First-principles data

Within r²SCAN, Mg2(SO3)(SO4) (P-1, #2) is found to have an isochoric specific heat capacity (298 K) of 0.806 J/g·K.